When an O atom (in Cl2OS; bonded to S, and to Si of the surface) of reacted SOCl2 (turned into CH3Cl2OS (with CH3 from the slab, on Si)) on α-cristobalite SiO2(101) with 2.4 OSiMe3 and 2.4 OH per nm² (coverage 0.61 per nm²) is calculated with r²SCAN+rVV10 (remark: one of several forms of this termination; other products may be lower), the interatomic distance between bonded O and S atoms is 1.67 Å, the interatomic distance of the O-Si bond (adsorbate to substrate) is 1.67 Å and the vertical position with respect to the top non-H surface atom prior to adsorption is -1.6 Å.